compound & space group & expt. & method & crystallographic density Dx [g/cm^3] & decomposition energy (negative if stable) [meV atom⁻¹] \\
\hline
Pb₂FeNbO₆ & Amm2, orthorhombic & PbNb0.5Fe0.5O3 (alloy, rhombohedral perovskite, R3m): density = 8.47 g/cm³ (ceramic, 298 K, X-ray density, X-ray diffraction) & r2SCAN+U & 8.30 & 18 \\